Simulation summary

According to DFT (r2SCAN), the (101) surface of Mg5Rh6Ge (Immm) has an E<sub>vac</sub> − E<sub>F</sub> of 3.99 eV. At the DFT (PBEsol) level, the (10-1) surface of Sr3AgSn3 (C2/m) shows a surface formation energy of 0.63 J/m^2.